| formula | system | functional | remark | shortest Ti-N bond distance [angstrom] | longest Ti–N bond length [angstrom] | shortest Ti–Pt_surf bond distance [angstrom] | longest adsorbate–surface Ti–Pt bond [angstrom] | perpendicular height above the outermost heavy atom of the adsorbate-free substrate [angstrom] |
|---|---|---|---|---|---|---|---|---|
| clean (111) surface of platinum | Ti atom (in C6H18N3Ti; bonded to 3 N, and to 3 Pt of the surface) of the adsorbed product of the step Ti(NMe2)4 → Ti(NMe2)3* + NMe2*, coverage 0.94 × 10¹⁴ cm⁻² | r2SCAN+rVV10 | the program warned about the relaxation's electronic state; the product may have lower forms | 1.91 | 2.04 | 2.42 | 2.70 | 2.2 |